| crystal | space group | case | functional | remark | result |
|---|---|---|---|---|---|
| Ca₂BiO₂(AsO₄) | Cmc2₁ | (110) surface, O termination above CaO | r²SCAN | - | theoretical gap at face 3.68 eV |
| zinc-blende indium phosphide | - | diffusion of P-site S via P vacancies, q = +2 | r²SCAN | The guest and the vacancy have formal charges of one sign, so they may repel, and be kept together only by the definition; this method missed its lab check | migration barrier (in all three dimensions) 2.31 eV |
| Rb₂Se₂ | P6̄2m | substitutional I on the Se site (I_Se), site 4h at 1/3 2/3 0.2, in the growth that favours it most | r2SCAN+rVV10 with HSE06 band edges | further charges may be stable | formation energy with Fermi level in mid gap 0.62 eV |
| CdZnSe2 | P-4m2 | (112) surface, ending in Se over CdZn, from the bulk band edges | r2SCAN+rVV10 | - | electron affinity 4.6 eV |
| PdGeS₃ | C2/m | substitutional Sb on the Ge site (Sb_Ge) | r2SCAN+rVV10 with HSE06 band edges | - | zero phonon line (hole capture at charge 0) 1.28 eV; relaxation energy (hole capture at charge 0) 0.38 eV; mean phonon energy (hole capture at charge 0) 21 meV; lower bound on the Huang Rhys factor (hole capture at charge 0) 18.2; classical barrier to nonradiative capture (hole capture at charge 0) 0.53 eV; emission peak if radiative (hole capture at charge 0) 0.90 eV |
| Cu₃In₂GaSe₆ | C2 | Se monovacancy (V_Se), site 4c at 0.23 0.38 0.49, in the growth that favours it most | r2SCAN with HSE06 band edges | - | formation energy with Fermi level in mid gap 1.25 eV |
| Si₅O(PO₄)₆ (silicon oxide phosphate) | R3̄ | substitutional Cl on the O site (Cl_O), site 18f at 0.06 0.21 0.96 | HSE06 | further charges may be stable | transition level above valence band (+1/-1) 4.42 eV; transition level below conduction band (+1/-1) 3.43 eV |
| Al₆C₃N₂ | R3̄m | substitutional Si on the N site (Si_N), in the growth that favours it most | r2SCAN with HSE06 band edges | - | formation energy with Fermi level at valence band top (charge 0) 3.28 eV; formation energy with Fermi level at valence band top (charge -1) 3.44 eV |
| low quartz (silica) | - | N–S complex (N_O–S_O) | r²SCAN | - | transition level above valence band (+1/0) 2.07 eV; transition level above valence band (0/-1) 2.92 eV |
| AgIn(Se₁₋ₓSₓ)₂ (x = 0.625) | I4̄2d | disordered solid solution | r2SCAN+rVV10 | - | formation energy -0.5 eV/atom |
| zinc-blende gallium phosphide | - | N–Te complex (N_P–Te_P) | r²SCAN | - | metastable transition level above valence band (+1/0) 1.60 eV |
| monoclinic hafnium oxide | P2₁/c | Mg–H complex (Mg_Hf–Hᵢ) | HSE06 | the host may rearrange around Mg_Hf–H_i(+1) | binding energy (positive if they attract) (Mg_Hf(0) + H_i(+1) → Mg_Hf–H_i(+1)) 0.46 eV |